DFT results

When GeO₆Ti₂ (C2) is calculated with PBE+U, the energy of mixing from GeO2 and TiO2 in the P3121 structure is -6.568 meV/atom.